First-principles data

crystal	case	theory	remark	BDE at 0 K [eV]
the gas-phase dissociation NbCl5(SMe2) → NbCl4(SMe2) + Cl	-	B2GP-PLYP-D3(BJ)//ωB97X-D3(BJ)	not checked against measurements	3.01
the gas-phase dissociation TeMe(OSiMe3) → Te(OSiMe3) + CH3	-	r2SCAN-D4//ωB97X-D3(BJ)	not checked against measurements	2.04
gas-phase dissociation CoCp(NCMe) → CoCp + MeCN	NCMe: acetonitrile	B2GP-PLYP-D3(BJ)//ωB97X-D3(BJ)	not checked against measurements; a ground state's spin is unsure; spin-contaminated	0.92
gas-phase dissociation TiCl4(NCMe) → TiCl4 + MeCN	NCMe: acetonitrile	CCSD(T)//ωB97X-D3(BJ)	not checked against measurements; some of this molecule's thresholds have a large triples correction	0.40
gas-phase dissociation MnCp(OH) → Mn(OH) + Cp	-	CCSD(T)//ωB97X-D3(BJ)	not checked against measurements	3.39
TiCl<sub>2</sub>(NCO) + Cl channel of gas-phase TiCl<sub>3</sub>(NCO) dissociation	-	CCSD(T)//ωB97X-D3(BJ)	not checked against measurements; some of this molecule's thresholds have a large triples correction	4.01
gas-phase dissociation As(NHMe)3 → As(NHMe)2 + NHMe	-	CCSD(T)//ωB97X-D3(BJ)	not checked against measurements	2.83
gas-phase dissociation MgCp(vinyl) → MgCp + C2H3	-	ωB97M-V//ωB97X-D3(BJ)	not checked against measurements	3.19
the gas-phase dissociation Co(CO)2(NO)(NMe3) → Co(CO)2(NO) + NMe3	-	ωB97M-V//ωB97X-D3(BJ)	not checked against measurements; spin-contaminated	1.09
VCl<sub>2</sub>(NiPr<sub>2</sub>) + Cl channel of gas-phase VCl<sub>3</sub>(NiPr<sub>2</sub>) dissociation	-	r2SCAN-D4//ωB97X-D3(BJ)	not checked against measurements	3.69
gas-phase dissociation MnCp(CO)(NCMe) → MnCp(CO) + MeCN	NCMe: acetonitrile	ωB97M-V//ωB97X-D3(BJ)	not checked against measurements; a ground state's spin is unsure	0.54
the gas-phase dissociation ScH(NEtMe)2 → Sc(NEtMe)2 + H	-	PBE0-D3(BJ)//ωB97X-D3(BJ)	not checked against measurements	3.02